Computed values

ZrO₂/SiO₂ (IL)/Si(001), O atom (bonded to 2 Si at 1.63 to 1.64 Å with an angle of 166°; 2.8 Å from the defect's centre; 2.8 Å into the amorphous SiO2 from the Si/SiO2 interface at the channel's upper face) at interstitial H (charge 0; spin moment 1 μB; 1.3 Å into the amorphous SiO2 from the Si/SiO2 interface at the channel's upper face) in a stack by HSE06 ΔSCF (remark: atoms' shifts narrowly missed their lab check; one small model of the interface; the mean of any spin-split line) => core-level O 1s binding-energy shift (relative to the same atom without the defect) -0.03 eV
LaAlO₃ with an amorphous structure, reaction Al-O + H2S → Al-SH + H-O of one molecule with one Al-O bond, lowest found in a search over such bonds by r2SCAN+rVV10 (remark: this method missed its lab check on reaction energies; a learned potential made the glass; the search is unsure in glasses with a metal; the attacked bond doesn't fully break; includes a lasting rearrangement of the glass) => reaction energy (from the free gas and the empty glass, negative if favourable) 0.05 eV
Pbcn-phase Hf₀.₅Zr₀.₅O₂ with Mg and Ta substituting 3.12% and 6.25% of the cations, respectively, stress-free, one quasi-random Zr15Hf14Ta2MgO64 cell by r2SCAN+rVV10 => mean Bader charge of Ta 3.06 e, mean Bader charge of Hf 2.74 e, mean Bader charge of Zr 2.70 e, mean Bader charge of Mg 1.77 e, mean Bader charge of O -1.35 e
In-Ga-O in the amorphous phase (In:Ga at. ratio 2:1), O atom (bonded to 4 In; 2.36 Å from the defect) at an O vacancy (charge 0; the missing O was bonded to 3 In; nearest metals In at 1.7 Å, In at 2.0 Å, In at 2.2 Å, In at 3.2 Å and In at 3.3 Å) by DFT-r2SCAN (remark: such values missed their lab check; a learned potential made the glass) => quadrupole coupling C_Q of ¹⁷O -1.65 MHz, field-gradient asymmetry η 0.86
the reaction ScCp2Cl* → ScCpCl* + (Cp)* on Al/Sc-terminated Al3Sc(111) precovered with 5.4 C2H5 per nm², 2.03 nm² cell by RPBE//rev-vdW-DF2 (remark: the layer rearranges into a higher form than its reference, and a lower one may exist; DFT didn't follow the whole path) => energy of the transition state relative to the gas-phase reactant 4.18 eV
aqueous-phase reaction in which ClO⁻ oxidizes the Ge-Ge bond of the germanium model cluster GeH₂(OH)-GeH₃, 3 further explicit waters, etchant at 1 mol/L, multistep oxidation by B3LYP-D4/C-PCM (remark: this method missed its lab check; only the oxidant's O transfer was searched, and its Cl transfer may be much faster; ωB97M-V's barriers for Ge and SiGe are far above those from measured etch rates) => Gibbs energy rise at 25 °C (between the two points that set ωB97M-V's barrier) 72.4 kJ/mol
Ga-Zn-O in the amorphous phase (Ga:Zn at. ratio 5:1), O atom (bonded to 3 Ga and 1 Zn; 2.51 Å from the defect) at an O vacancy (charge 0; the missing O was bonded to 3 Ga and 1 Zn; nearest metals Ga at 1.6 Å, Ga at 1.8 Å, Ga at 2.1 Å, Zn at 2.7 Å and Ga at 3.5 Å) by LAK on r2SCAN geometries (remark: such values missed their lab check; a learned potential made the glass) => quadrupole coupling C_Q of ¹⁷O 1.74 MHz
CH₂ adsorbed on Ir(111) precovered with 1.9 hfac per nm², 1.61 nm² cell, hfac: hexafluoroacetylacetonate by rev-vdW-DF2 => shortest bond from adsorbate C to surface Ir 2.07 Å, C-H bond length within the adsorbate 1.10 Å
4H-SiC, complex of an O interstitial defect and a Mg substitutional on Si, 4H polytype, charge +1, spin 1/2, on the quasi-cubic site of Si, about C1 symmetry, nucleus: Si with 4 C at 1.86 to 1.90 Å, 1.87 Å from the atom with the most spin by PBEsol on HSE06 geometries => net spin on the atom (in its Voronoi cell) 0.008 electrons
the gas-phase abstraction ScCp2Cl + CH3 → ScCp2 + CH3Cl by ωB97M-V//ωB97X-D3(BJ) (remark: this method missed its lab check on transition metals' reaction enthalpies) => reaction enthalpy at 298 K 125.6 kJ/mol, Gibbs energy of reaction at 100 °C and 1 bar 122.7 kJ/mol, Gibbs energy of reaction at 200 °C and 1 bar 123.0 kJ/mol, Gibbs energy of reaction at 300 °C and 1 bar 123.6 kJ/mol, Gibbs energy of reaction at 400 °C and 1 bar 124.4 kJ/mol
bare (101) surface of anatase TiO₂, C atom (bonded to O and 2 C) of intact adsorbed acetone, coverage 0.86 per nm² by PBEsol ΔSCF on r2SCAN+rVV10 geometries (remark: less sure, as electrons probably drifted into a level that the hole pulls down) => core-level C 1s binding energy (from the vacuum level of the adsorbate-free surface, calibrated to one measured line) 293.64 eV
hexagonal La₂O₃ (#164), complex of a vacancy on the La sublattice and a F substitutional on O, charge -3, spin 1/2, on the O site with 4 La at a mean 2.39 Å, about Cs symmetry, nucleus: La with 7 O at 2.33 to 2.70 Å, 3.87 Å from the atom with the most spin, mean of 2 alike by DFT-HSE06 (remark: hardly checked against measurements for such a metal; the orbital term is left out, and may be large; the isotropic part lacks core polarization) => principal ¹³⁹La hyperfine value (smallest in size) 17.2 MHz, principal ¹³⁹La hyperfine value (middle in size) 17.8 MHz, principal ¹³⁹La hyperfine value (largest in size) 18.4 MHz
amorphous indium gallium zinc oxide with an atomic ratio of In:Ga:Zn = 1:3:6, 11 O atoms (those within 4 Å of the defect) at an O vacancy (charge +2; the missing O was bonded to 1 Ga and 3 Zn; nearest metals Zn at 1.7 Å, Ga at 2.3 Å, Ga at 2.6 Å, Zn at 2.8 Å and Zn at 2.8 Å) by DFT-r2SCAN (remark: not checked against measurements; a learned potential made the glass; includes a lasting rearrangement of the glass; without the cell's charged background, about 0.2 eV higher per unit of positive charge) => mean initial-state O 1s binding-energy shift (relative to the same atoms without the defect) -0.17 eV
GaN (P63mc), Ge on Ga's site at the threading edge (a-type) dislocation, Burgers vector 1/3⟨11-20⟩, line along [0001], glide plane (1-100), core structure: 8 ring, one defect per 10.4 Å of line by DFT-r2SCAN (remark: not checked against measurements) => transition level above the bulk valence band (+1/-1, at the core) 1.44 eV
TiSi2 (Cmcm), Sn migration by the vacancy mechanism, on Si's site, paired with a vacancy of Si, axes a < c < b, rich limits set by the pure elements or spontaneous vacancies, ignoring other compounds by optB86b-vdW on r2SCAN geometries (remark: the same calculation in r2SCAN missed its lab check; diffusion in real samples may be far faster) => activation energy of diffusion with equilibrium vacancies (Ti-rich) 0.43 eV, activation energy of diffusion with equilibrium vacancies (Si-rich) 1.28 eV
near-interface Ge dangling bond (back bonds: 2 Ge, 1 O) in SiO₂ on Ge(001), 0.6 Å into the Ge from interface 1, total charge 0, reaction: Ge• + HF → Ge-F + H by LC-ωPBE (remark: one path at one site in one model; not checked against measurements) => reaction energy from separated reactants to separated products 0.71 eV